Task: estimate the ωB97X result for C₄H₁₀Cl₂N₁₀Zn (C2/c) (under biaxial strain of +1.2% in the (001) plane).
Answer: calculated lowest direct band-gap energy E_dir 10.55 eV

Q: What does rVV10 give for C₁₁H₁₅AgCl₂N₂O₂ (P1) (remark: doubtful: the cell isn't fully relaxed)?
A: The directionally averaged hole effective mass (harmonic mean) is 3.576 m_e.